PtTe in R-3m; r²SCAN, for the best-conducting or the mean polarisation (remark: above a zero of ε1 at 4.81 eV that is too damped to count); ħω_p of the lowest plasmon (most conductive polarisation or polarisation average): 15.11 eV
PbBiTe2 in R-3m; r²SCAN, for the best-conducting or the mean polarisation (remark: above a zero of ε1 at 1.44 eV that is too damped to count); ħω_p of the lowest plasmon (most conductive polarisation or polarisation average): 6.53 eV
W6O15N in Pm, #6, wavelength: 555, thickness: 200; PBEsol, for the best-conducting or the mean polarisation; ħω_p of the lowest plasmon (most conductive polarisation or polarisation average): 2.07 eV
V2Se (vanadium selenide) in P4/nmm, #129; r²SCAN+rVV10, for the best-conducting or the mean polarisation (remark: above a zero of ε1 at 0.31 eV that is too damped to count); ħω_p of the lowest plasmon (most conductive polarisation or polarisation average): 21.88 eV
Ca2LaY5Te8 (calcium lanthanum yttrium telluride) in P4/mmm, #123; r²SCAN+rVV10, for the best-conducting or the mean polarisation (remark: above a zero of ε1 at 1.97 eV that is too damped to count); ħω_p of the lowest plasmon (most conductive polarisation or polarisation average): 15.44 eV
Y2Sc3S6 (yttrium scandium sulfide) in C2/m, #12; r²SCAN, for the best-conducting or the mean polarisation; ħω_p of the lowest plasmon (most conductive polarisation or polarisation average): 2.08 eV
Na2W2O5N in P4/mmm; r²SCAN, for the best-conducting or the mean polarisation; ħω_p of the lowest plasmon (most conductive polarisation or polarisation average): 1.79 eV
Na4Li8Sn3P (sodium lithium tin phosphide) in Pm-3m, #221; r²SCAN, for the best-conducting or the mean polarisation; ħω_p of the lowest plasmon (most conductive polarisation or polarisation average): 1.95 eV
ordered Zr0.5Ti0.5N in R-3m, #166; r²SCAN+rVV10, for the best-conducting or the mean polarisation (remark: above a zero of ε1 at 2.98 eV that is too damped to count); ħω_p of the lowest plasmon (most conductive polarisation or polarisation average): 15.11 eV
Ba2Ni2Ir in R-3m; r²SCAN+rVV10, for the best-conducting or the mean polarisation (remark: above a zero of ε1 at 0.97 eV that is too damped to count); ħω_p of the lowest plasmon (most conductive polarisation or polarisation average): 6.81 eV
Nb2O3N in Imm2, #44; r²SCAN, for the best-conducting or the mean polarisation; ħω_p of the lowest plasmon (most conductive polarisation or polarisation average): 2.03 eV
intermetallic Li2AuSn in F-43m, #216, wavelength: 633, thickness: 10; PBEsol, for the best-conducting or the mean polarisation; ħω_p of the lowest plasmon (most conductive polarisation or polarisation average): 2.12 eV
Hf5C4Cl2 in P-3m1, #164; r²SCAN, for the best-conducting or the mean polarisation (remark: above a zero of ε1 at 1.54 eV that is too damped to count); ħω_p of the lowest plasmon (most conductive polarisation or polarisation average): 21.46 eV
Pb5Po2Te2 in P4/nmm; r²SCAN, for the best-conducting or the mean polarisation (remark: above a zero of ε1 at 0.29 eV that is too damped to count); ħω_p of the lowest plasmon (most conductive polarisation or polarisation average): 13.91 eV
Sr3Sc4O8 (strontium scandium oxide) in R-3m, #166; r²SCAN, for the best-conducting or the mean polarisation; ħω_p of the lowest plasmon (most conductive polarisation or polarisation average): 2.04 eV
LiMg4HgSi (lithium magnesium mercury silicide) in P4/mmm, #123, wavelength: 200, thickness: 10; r²SCAN, for the best-conducting or the mean polarisation (remark: above a zero of ε1 at 1.32 eV that is too damped to count); ħω_p of the lowest plasmon (most conductive polarisation or polarisation average): 11.64 eV
Ca3Y2Cu5O10 (calcium yttrium copper oxide) in P4/mmm, #123, wavelength: 633, thickness: 10; r²SCAN, for the best-conducting or the mean polarisation; ħω_p of the lowest plasmon (most conductive polarisation or polarisation average): 1.94 eV
Mg2HfZr3N6 (magnesium hafnium zirconium nitride) in C2/m, #12, wavelength: 555, thickness: 200; PBEsol, for the best-conducting or the mean polarisation; ħω_p of the lowest plasmon (most conductive polarisation or polarisation average): 1.77 eV
intermetallic Ca6MgNiPt in Immm, #71; r²SCAN, for the best-conducting or the mean polarisation (remark: above a zero of ε1 at 5.47 eV that is too damped to count); ħω_p of the lowest plasmon (most conductive polarisation or polarisation average): 9.45 eV
Ca3Sc2S5 in R-3m; r²SCAN, for the best-conducting or the mean polarisation; ħω_p of the lowest plasmon (most conductive polarisation or polarisation average): 1.81 eV
Dy3NiGe2 (dysprosium nickel germanide) in Pnma, #62; r²SCAN, for the best-conducting or the mean polarisation (remark: above a zero of ε1 at 0.47 eV that is too damped to count); ħω_p of the lowest plasmon (most conductive polarisation or polarisation average): 14.98 eV
Li3CuS8 (lithium copper sulfide) in R-3, #148; r²SCAN, for the best-conducting or the mean polarisation; ħω_p of the lowest plasmon (most conductive polarisation or polarisation average): 1.88 eV
intermetallic ZnAl in P63/mmc, #194; r²SCAN, for the best-conducting or the mean polarisation; ħω_p of the lowest plasmon (most conductive polarisation or polarisation average): 14.69 eV
KTe2 in Imm2; r²SCAN, for the best-conducting or the mean polarisation (remark: above a zero of ε1 at 0.98 eV that is too damped to count); ħω_p of the lowest plasmon (most conductive polarisation or polarisation average): 4.13 eV